{"compound": "bilayer MoSSe along the AbA BcB → AbA CaC sliding path (bottom layer S-Mo-Se, top layer Se-Mo-S, read upward)", "system": "-4% in-plane biaxial strain, sites labeled bottom to top, uppercase for anions and lowercase for cations", "method": "r2SCAN+rVV10", "remark": "not checked against measurements", "activation energy per unit area for layer sliding [meV Å⁻²]": 1.294, "critical shear stress for interlayer sliding [MPa]": 363, "2D elastic stiffness c11 (single layer) [N/m]": 176.9, "2D elastic stiffness c12 (single layer) [N/m]": 38.7}
{"compound": "bilayer of WSiGeN4 (N-Si-N-W-N-Ge-N from the bottom) on WSiGeN4 (N-Ge-N-W-N-Si-N from the bottom) sliding from AbBcBbA BcCaCcB to AbBcBbA CaAbAaC stacking", "system": "site order: bottom to top, uppercase = anion", "method": "r2SCAN+rVV10", "remark": "not checked against measurements", "activation energy per unit area for layer sliding [meV Å⁻²]": 1.932, "critical shear stress for interlayer sliding [MPa]": 574, "2D elastic stiffness c11 (single layer) [N/m]": 547.1, "2D elastic stiffness c12 (single layer) [N/m]": 160.5}